According to r2SCAN meta-GGA, La2YRhO6 (P2_1) has a volume of 14 Å³ per atom.
According to r2SCAN meta-GGA, MgCr3Se4 (Pm-3m) has a volume of 19 Å³ per atom.
According to r²SCAN+U, Li2Mg2NiMnMo2O8 (C222) has a volume of 10 Å³ per atom.
At the r²SCAN+rVV10 level, Ti2VSiP5 (P2_12_12_1) shows a volume of 14 Å³ per atom.
At the r²SCAN+rVV10 level, Au3SeF (P1) shows a volume of 19 Å³ per atom.
According to r2SCAN meta-GGA, Ba2SrAl2N4 (Fmmm) has a volume of 17 Å³ per atom.
At the r2SCAN meta-GGA level, BaMn2Cr2F12 (Pn-3m) shows a volume of 15 Å³ per atom.
At the HSE06 hybrid DFT level, Ge2SiO6 (Pnnm) shows a volume of 9 Å³ per atom.